DFT results

According to GLLB-SC, ZnMg2O3 in #164 (-0.8% uniaxial strain along [1-100]) has a hole effective mass (harmonic mean over directions) of 1.374 m_0.
At the r2SCAN meta-GGA level, HgYCsSe3 in #63 (+1% biaxial strain in the (001) plane) shows a hole effective mass (harmonic mean over directions) of 0.499 m_0, an elastic strain energy of 1.000 meV per atom and an average in-plane stress (tensile positive) of 0.544 GPa.
According to r2SCAN+rVV10, alpha-PbO2-type SnO2 in #60 (remark: doubtful) has a hole effective mass (harmonic mean over directions) of 2.186 m_0.
According to DFT (PBEsol), Ge2HfSiO6 in #107 (at 6 GPa) has a hole effective mass (harmonic mean over directions) of 0.604 m_0.
According to optB88-vdW, ordered In0.5Ga0.5Se in #156 has a hole effective mass (harmonic mean over directions) of 0.199 m_0.
At the GLLB-SC level, ordered In0.5Ga0.5AlSe3 in #8 (+1.2% biaxial strain in the (001) plane) (remark: doubtful) shows a hole effective mass (harmonic mean over directions) of 0.796 m_0.
At the GLLB-SC level, Sn2S3Se in Ima2 (+2% biaxial strain in the (001) plane) (remark: doubtful) shows a hole effective mass (harmonic mean over directions) of 0.825 m_0.
According to DFT (PBE), Ge7Si5 in P3m1 has a hole effective mass (harmonic mean over directions) of 0.095 m_0.
According to DFT (PBE), ZnLaPO in #129 (-0.5% biaxial strain in the (100) plane) has a hole effective mass (harmonic mean over directions) of 0.414 m_0, an elastic strain energy of 0.514 meV per atom and an average in-plane stress (tensile positive) of -0.796 GPa.
Experiment gives BiSbTe3 (R-3m) a hole mass of 0.14 m_e (single crystal, cyclotron mass, field normal to sample surface, p-type metallic sample, Shubnikov-de Haas oscillations). At the PBE+D3(BJ) level, BiSbTe3 in #11 (-1% biaxial strain in the (001) plane) (remark: doubtful: the gap is so narrow that the bands may be inverted) shows a hole effective mass (harmonic mean over directions) of 0.069 m_0.
At the DFT (PBE) level, ordered ZnS0.2Te0.8 in #160 shows a hole effective mass (harmonic mean over directions) of 0.193 m_0.
At the DFT-LDA level, Al2Ga3BN6 in #8 (at 2 GPa) shows a hole effective mass (harmonic mean over directions) of 0.785 m_0.
At the DFT (PBEsol) level, ordered Sn0.25Ge0.75O2 in #65 (-2.4% uniaxial strain along [010]) shows a hole effective mass (harmonic mean over directions) of 1.298 m_0, an elastic strain energy of 8.313 meV per atom and a uniaxial stress (tension positive) of -10.92 GPa.
According to r2SCAN meta-GGA, K2BiAsSnS6 in #143 (+3% biaxial strain in the (0001) plane) has a hole effective mass (harmonic mean over directions) of 1.232 m_0, an elastic strain energy of 13.38 meV per atom and an average in-plane stress (tensile positive) of 2.591 GPa.
According to DFT (PBE), TaLaO4 in #13 (+4.5% shear strain between [001] and [010]) has a hole effective mass (harmonic mean over directions) of 1.944 m_0, an elastic strain energy of 5.650 meV per atom and a shear stress of 2.853 GPa.
According to DFT (PBE), Li8GeO6 in R-3 (remark: doubtful) has a hole effective mass (harmonic mean over directions) of 1.370 m_0.
At the DFT (PBEsol) level, orthorhombic perovskite AlScO3 (+3% uniaxial strain along [001]) (remark: doubtful: the differences between the cells may be largely numerical noise or rounding) shows a hole effective mass (harmonic mean over directions) of 1.058 m_0.
At the DFT (PBE) level, GeSi2O6 in C222 (+0.5% uniaxial strain along [001]) (remark: doubtful) shows a hole effective mass (harmonic mean over directions) of 2.992 m_0.
According to DFT-LDA, ordered Hf0.75Zr0.25Se2 in #121 has a hole effective mass (harmonic mean over directions) of 0.255 m_0.
At the AM05 level, MnNaO2 in #2 (at 4.5 GPa) (remark: doubtful) shows a hole effective mass (harmonic mean over directions) of 2.958 m_0.
At the DFT (PBE) level, TaPV2O10 in Pm shows a hole effective mass (harmonic mean over directions) of 4.416 m_0.
At the mBJ level, Zn2SiGeN4 in Pc (+2% biaxial strain in the (001) plane) shows a hole effective mass (harmonic mean over directions) of 1.253 m_0.
According to r2SCAN meta-GGA, ordered Mg0.1Cd0.1Zn0.8Se in #156 (+3% biaxial strain in the (10-10) plane) has a hole effective mass (harmonic mean over directions) of 0.485 m_0, an elastic strain energy of 13.61 meV per atom and an average in-plane stress (tensile positive) of 3.091 GPa.
According to DFT (PBE), ScBaLiTeO6 in #216 has a hole effective mass (harmonic mean over directions) of 0.957 m_0.
According to WC, SnC in #186 (+3% uniaxial strain along [1-100]) has a hole effective mass (harmonic mean over directions) of 0.172 m_0, an elastic strain energy of 9.887 meV per atom and a uniaxial stress (tension positive) of 6.458 GPa.
At the r2SCAN meta-GGA level, InBN2 in #156 shows a hole effective mass (harmonic mean over directions) of 0.429 m_0.
According to DFT (PBE), Re2AuNaO8 in #82 has a hole effective mass (harmonic mean over directions) of 4.236 m_0.
According to DFT (PBE), AuAsP2S7 in #5 has a hole effective mass (harmonic mean over directions) of 0.829 m_0.
At the GLLB-SC level, a sheet of GeO shows a hole effective mass (harmonic mean over directions) of 2.466 m_0.
At the DFT (PBEsol) level, CdZnC4N4S4 in I-4 (+2.4% uniaxial strain along [001], other dimensions held) shows a hole effective mass (harmonic mean over directions) of 4.553 m_0, an elastic strain energy of -0.101 meV per atom and a uniaxial stress (tension positive) of 0.075 GPa.
At the GFN1-xTB (tight binding) level, ordered W0.75Mo0.25Se2 in #44 (-1.5% uniaxial strain along [001]) shows a hole effective mass (harmonic mean over directions) of 1.256 m_0.
At the PBE+D3 level, B2PN in #115 shows a hole effective mass (harmonic mean over directions) of 0.284 m_0.